crystal  space group  functional  result
LiTaO₃ (lithium tantalum oxide)  #198  r²SCAN  quadrupole coupling size (Ta) 1691 MHz; highest NQR line (Ta) 362 MHz; field gradient Vzz (O) -3.07 ×10²¹ V/m²; field gradient's asymmetry (O) 0.77; quadrupole coupling size (O) 1.90 MHz; highest NQR line (O) 0.522 MHz
intermetallic HfVGa  #74  r²SCAN  quadrupole coupling size (V) 2.93 MHz; highest NQR line (V) 0.622 MHz; field gradient Vzz (Ga) 9.58 ×10²¹ V/m²; field gradient's asymmetry (Ga) 0.39; quadrupole coupling size (Ga) 39.6 MHz; highest NQR line (Ga) 20.3 MHz
Rb₃VTeSe₃  #160  r2SCAN+rVV10  quadrupole coupling size (V) 1.76 MHz; highest NQR line (V) 0.377 MHz; field gradient Vzz (Te) 16.8 ×10²¹ V/m²; field gradient's asymmetry (Te) 0.00; field gradient Vzz (Se) -4.33 ×10²¹ V/m²; field gradient's asymmetry (Se) 0.96
C26H28CoN2O10  P-1  r2SCAN+rVV10  quadrupole coupling size (Co) 291 MHz; highest NQR line (Co) 62.2 MHz
intermetallic CoNiIr  #44  r²SCAN  quadrupole coupling size (Ni) 9.26 MHz; highest NQR line (Ni) 4.64 MHz
intermetallic SrAu₂ZnGa₂  #164  r²SCAN  quadrupole coupling size (Zn) 6.85 MHz; highest NQR line (Zn) 2.05 MHz; field gradient Vzz (Ga) 6.16 ×10²¹ V/m²; field gradient's asymmetry (Ga) 0.00; quadrupole coupling size (Ga) 25.5 MHz; highest NQR line (Ga) 12.7 MHz
CdCl2-type CoCl₂  #166  r2SCAN+U+rVV10  quadrupole coupling size (Cl) 4.60 MHz; highest NQR line (Cl) 2.30 MHz
KMgRhCl₆ (potassium magnesium rhodium chloride)  #149  r2SCAN+rVV10  quadrupole coupling size (Cl) 34.4 MHz; highest NQR line (Cl) 17.9 MHz
Rb₂KHg₂F₇ (rubidium potassium mercury fluoride)  #139  r²SCAN  quadrupole coupling size (K) 0.627 MHz; highest NQR line (K) 0.313 MHz
InAlIrO₆ (indium aluminum iridium oxide)  #163  r²SCAN  quadrupole coupling size (Al) 1.32 MHz; highest NQR line (Al) 0.394 MHz; field gradient Vzz (O) 7.49 ×10²¹ V/m²; field gradient's asymmetry (O) 0.44; quadrupole coupling size (O) 4.64 MHz; highest NQR line (O) 1.34 MHz
CsNaMg2As2  P4mm  r2SCAN+rVV10  quadrupole coupling size (Na) 3.31 MHz; highest NQR line (Na) 1.66 MHz; field gradient Vzz (Mg) -0.84 ×10²¹ V/m²; field gradient's asymmetry (Mg) 0.31; quadrupole coupling size (Mg) 4.06 MHz; highest NQR line (Mg) 1.20 MHz
intermetallic Mn₂Pd₄GaSn  #166  r²SCAN  quadrupole coupling size (Ga) 3.37 MHz; highest NQR line (Ga) 1.69 MHz; field gradient Vzz (Sn) -0.94 ×10²¹ V/m²; field gradient's asymmetry (Sn) 0.00
intermetallic Nb₂Ni₂Zn  #127  r²SCAN  quadrupole coupling size (Ni) 15.0 MHz; highest NQR line (Ni) 7.59 MHz; field gradient Vzz (Zn) 3.76 ×10²¹ V/m²; field gradient's asymmetry (Zn) 0.00; quadrupole coupling size (Zn) 11.1 MHz; highest NQR line (Zn) 3.32 MHz
BaMg3GeN4  Cm  r²SCAN  quadrupole coupling size (Ge) 49.4 MHz; highest NQR line (Ge) 8.23 MHz
La2Pt4GaSb3  P-4m2  r²SCAN  quadrupole coupling size (Ga) 19.9 MHz; highest NQR line (Ga) 9.93 MHz
C₄H₂₀I₈N₂O₄Sb₂  #14  r2SCAN+rVV10  quadrupole coupling size (Sb) 69.6 MHz; highest NQR line (Sb) 20.2 MHz
intermetallic CaCuAl₄  #63  r²SCAN  quadrupole coupling size (Cu) 4.11 MHz; highest NQR line (Cu) 2.19 MHz
GdCo₂B₂C  #139  r²SCAN  quadrupole coupling size (Co) 51.2 MHz; highest NQR line (Co) 11.0 MHz; field gradient Vzz (B) -1.07 ×10²¹ V/m²; field gradient's asymmetry (B) 0.00; quadrupole coupling size (B) 1.05 MHz; highest NQR line (B) 0.525 MHz
NH₃SO₃  #61  r2SCAN+rVV10  quadrupole coupling size (S) 12.6 MHz; highest NQR line (S) 6.32 MHz
Zn2(O2)F4  C2/m  r2SCAN+rVV10  quadrupole coupling size (O) 8.87 MHz; highest NQR line (O) 2.66 MHz
Ba₂ZnZrS₅ (barium zinc zirconium sulfide)  #36  r2SCAN+rVV10  quadrupole coupling size (Zr) 28.5 MHz; highest NQR line (Zr) 8.14 MHz
Sr₂CaSe₃ (strontium calcium selenide)  #71  r2SCAN+rVV10  quadrupole coupling size (Ca) 0.744 MHz; highest NQR line (Ca) 0.155 MHz
KAuH (potassium gold hydride)  #12  r²SCAN  quadrupole coupling size (H) 0.065 MHz; highest NQR line (H) 0.049 MHz
KGaBiH (potassium gallium bismuth hydride)  #156  r2SCAN+rVV10  quadrupole coupling size (Ga) 21.4 MHz; highest NQR line (Ga) 10.7 MHz; field gradient Vzz (Bi) -42.9 ×10²¹ V/m²; field gradient's asymmetry (Bi) 0.00; quadrupole coupling size (Bi) 438 MHz; highest NQR line (Bi) 72.9 MHz